Simulation summary

1. low-density a-InGaZnO4 (ρ = 4.75 g/cm³), Zn atom (bonded to 4 O; 3.07 Å from the defect) at an O vacancy holding one H (charge -1; as H on metal; the missing O was bonded to 3 In; nearest metals In at 1.7 Å, In at 1.7 Å, In at 2.2 Å, Zn at 3.1 Å and Zn at 3.3 Å): DFT (r2SCAN) (remark: such values missed their lab check; a learned potential made the glass; it may ionize in a larger cell; metals trap two of the electrons, and in HSE06 such forms are almost never as stable as charge +1) ⁶⁷Zn C_Q 10.7 MHz, quadrupolar asymmetry 0.48
2. amorphous Ga-Zn oxide (Ga:Zn = 1:5), Zn atom (bonded to 3 O and 1 H; to 4 O without the defect; 1.76 Å from the defect) at an O vacancy holding one H (charge +1; as H on metal; the missing O was bonded to 1 Ga and 3 Zn; nearest metals Ga at 1.8 Å, Zn at 2.1 Å, Zn at 2.6 Å, Zn at 2.8 Å and Ga at 3.2 Å): LAK on r2SCAN geometries (remark: such values missed their lab check; a learned potential made the glass) ⁶⁷Zn C_Q 24.3 MHz
3. amorphous In-Zn-O with In:Zn = 1:3, Zn atom (bonded to 3 O; to 4 O without the defect; 1.47 Å from the defect) at an O vacancy with one H 3.0 Å away (charge -1; as H on metal; the missing O was bonded to 1 In and 3 Zn; the metals nearest to the vacant site are Zn at 1.4 Å, Zn at 1.5 Å, In at 2.1 Å, Zn at 2.5 Å and Zn at 3.2 Å): LAK on r2SCAN geometries (remark: such values missed their lab check; a learned potential made the glass; it may ionize in a larger cell; metals trap two of the electrons, and in HSE06 such forms are almost never as stable as charge +1) ⁶⁷Zn C_Q 14.7 MHz
4. amorphous Ga-Zn-O with Ga:Zn = 1:1, Zn atom (bonded to 4 O; 3.61 Å from the defect) at an O vacancy (charge 0; the missing O was bonded to 1 Ga and 2 Zn; nearest metals Ga at 1.5 Å, Zn at 1.6 Å, Zn at 1.7 Å, Zn at 3.5 Å and Zn at 3.6 Å): DFT (r2SCAN) (remark: such values missed their lab check; a learned potential made the glass) ⁶⁷Zn C_Q 23.6 MHz, quadrupolar asymmetry 0.72
5. amorphous phase of In-Ga-Zn-O with 2:3:1 cation stoichiometry, Zn atom (bonded to 4 O; 3.79 Å from the defect) at an O vacancy (charge 0; the missing O was bonded to 2 In and 2 Ga; nearest metals Ga at 1.7 Å, In at 1.9 Å, Ga at 2.6 Å, In at 2.7 Å and Ga at 3.6 Å): DFT (r2SCAN) (remark: such values missed their lab check; a learned potential made the glass) ⁶⁷Zn C_Q 21.0 MHz, quadrupolar asymmetry 0.71
6. amorphous In-Zn-O with In:Zn = 1:1, Zn atom (bonded to 4 O; 2.32 Å from the defect) at an O vacancy holding one H (charge +1; as H on metal; the missing O was bonded to 2 In and 2 Zn; nearest metals Zn at 1.9 Å, In at 2.1 Å, In at 2.2 Å, Zn at 2.3 Å and Zn at 3.0 Å): DFT (r2SCAN) (remark: such values missed their lab check; a learned potential made the glass) ⁶⁷Zn C_Q -17.7 MHz, quadrupolar asymmetry 0.69
7. amorphous In-Zn-O with In:Zn = 1:2, Zn atom (bonded to 4 O; to 5 O without the defect; 3.44 Å from the defect) at interstitial H (charge -1; as a hydroxyl; nearest metals Zn at 2.4 Å, Zn at 2.4 Å, In at 2.6 Å, In at 2.7 Å and Zn at 2.7 Å): HSE06 on r2SCAN geometries (remark: such values missed their lab check; a learned potential made the glass; it may ionize in a larger cell; metals trap two of the electrons, and in HSE06 such forms are almost never as stable as charge +1; includes a lasting rearrangement of the glass) ⁶⁷Zn C_Q -17.8 MHz
8. amorphous phase of In-Ga-Zn-O with 5:1:6 cation stoichiometry, Zn atom (bonded to 4 O at 1.93 to 2.11 Å), melt-quench model no. 6, without defects: LAK on r2SCAN geometries (remark: such values missed their lab check; a learned potential made the glass) ⁶⁷Zn C_Q 29.9 MHz
9. amorphous Ga-Zn oxide (Ga:Zn = 1:2), Zn atom (bonded to 4 O; 2.72 Å from the defect) at an O vacancy holding two H (charge +2; as one H on metal and a hydroxyl; the missing O was bonded to 2 Ga and 1 Zn; nearest metals Ga at 1.9 Å, Ga at 1.9 Å, Ga at 2.9 Å, Zn at 3.0 Å and Zn at 3.3 Å): HSE06 on r2SCAN geometries (remark: such values missed their lab check; a learned potential made the glass) ⁶⁷Zn C_Q 17.2 MHz
10. amorphous In-Zn oxide (In:Zn = 2:1), Zn atom (bonded to 4 O at 1.87 to 2.06 Å), defect-free, quenched sample 6: LAK on r2SCAN geometries (remark: such values missed their lab check; a learned potential made the glass) ⁶⁷Zn C_Q 23.1 MHz
11. amorphous phase of In-Ga-Zn-O with 1:3:6 cation stoichiometry, Zn atom (bonded to 5 O; to 4 O without the defect; 2.40 Å from the defect) at interstitial H (charge -1; as a hydroxyl; nearest metals Zn at 2.4 Å, In at 2.6 Å, Ga at 2.6 Å, Ga at 2.6 Å and Zn at 2.7 Å): HSE06 on r2SCAN geometries (remark: such values missed their lab check; a learned potential made the glass; metals trap two of the electrons, and in HSE06 such forms are almost never as stable as charge +1) ⁶⁷Zn C_Q -38.2 MHz
12. amorphous phase of In-Ga-Zn-O with 2:1:3 cation stoichiometry, Zn atom (bonded to 4 O; 3.75 Å from the defect) at an O vacancy (charge 0; the missing O was bonded to 3 In and 1 Zn; nearest metals In at 1.7 Å, Zn at 1.9 Å, In at 2.5 Å, In at 2.6 Å and In at 3.2 Å): DFT (r2SCAN) (remark: such values missed their lab check; a learned potential made the glass; includes a lasting rearrangement of the glass) ⁶⁷Zn C_Q -22.3 MHz, quadrupolar asymmetry 0.22
13. amorphous phase of In-Ga-Zn-O with 1:1:4 cation stoichiometry, Zn atom (neighbours O at 1.97, 2.00 and 2.00 Å; H at 1.67 Å; nearest metal Zn at 3.02 Å; 1.67 Å from the defect) at an O vacancy holding two H (charge 0; as two H on metals; the missing O was bonded to 2 In and 2 Zn; nearest metals In at 2.0 Å, Zn at 2.1 Å, Zn at 2.2 Å, In at 2.9 Å and Ga at 3.1 Å): HSE06 on r2SCAN geometries (remark: such values missed their lab check; a learned potential made the glass) ⁶⁷Zn C_Q 16.7 MHz, quadrupolar asymmetry 0.88
14. amorphous In-Zn oxide (In:Zn = 1:5), Zn atom (bonded to 4 O; 2.40 Å from the defect) at interstitial H (charge -1; as a hydroxyl; nearest metals Zn at 2.4 Å, Zn at 2.4 Å, In at 2.6 Å, Zn at 2.7 Å and In at 2.9 Å): DFT (r2SCAN) (remark: such values missed their lab check; a learned potential made the glass; it may ionize in a larger cell; metals trap two of the electrons, and in HSE06 such forms are almost never as stable as charge +1; the sign means little, as η is near 1) ⁶⁷Zn C_Q -11.8 MHz, quadrupolar asymmetry 0.95
15. amorphous phase of In-Ga-Zn-O with 1:4:1 cation stoichiometry, Zn atom (neighbours O at 1.92, 1.92, 1.97 and 1.99 Å; nearest metal Ga at 3.10 Å; 3.15 Å from the defect) at interstitial H (charge +1; as a hydroxyl; nearest metals Ga at 2.3 Å, In at 2.8 Å, Ga at 3.0 Å, Zn at 3.1 Å and Ga at 3.2 Å): DFT (r2SCAN) (remark: such values missed their lab check; a learned potential made the glass; includes a lasting rearrangement of the glass; the sign means little, as η is near 1) ⁶⁷Zn C_Q 12.3 MHz, quadrupolar asymmetry 0.97
16. amorphous phase of In-Ga-Zn-O with 2:1:2 cation stoichiometry, Zn atom (bonded to 5 O at 1.96 to 2.17 Å), melt-quench model no. 7, without defects: LAK on r2SCAN geometries (remark: such values missed their lab check; a learned potential made the glass) ⁶⁷Zn C_Q -8.5 MHz
17. amorphous Ga-Zn oxide (Ga:Zn = 2:1), Zn atom (bonded to 4 O at 1.94 to 2.08 Å), defect-free, quenched sample 3: r2SCAN with semicore states (remark: such values missed their lab check; a learned potential made the glass) ⁶⁷Zn C_Q 13.6 MHz
18. amorphous phase of In-Ga-Zn-O with 1:1:2 cation stoichiometry, Zn atom (bonded to 4 O; 3.81 Å from the defect) at an O vacancy (charge +2; the missing O was bonded to 1 Ga and 3 Zn; nearest metals Zn at 1.7 Å, Zn at 2.4 Å, Ga at 2.4 Å, Zn at 3.0 Å and Ga at 3.3 Å): DFT (r2SCAN) (remark: such values missed their lab check; a learned potential made the glass; includes a lasting rearrangement of the glass) ⁶⁷Zn C_Q -13.5 MHz, quadrupolar asymmetry 0.24
19. amorphous phase of In-Ga-Zn-O with 1:2:1 cation stoichiometry, Zn atom (bonded to 4 O; 3.63 Å from the defect) at interstitial H (charge -1; as H on metal; nearest metals In at 1.7 Å, Ga at 2.5 Å, Ga at 3.1 Å, Ga at 3.1 Å and In at 3.2 Å): DFT (r2SCAN) (remark: such values missed their lab check; a learned potential made the glass; usually not the lowest form at this charge) ⁶⁷Zn C_Q -25.4 MHz, quadrupolar asymmetry 0.52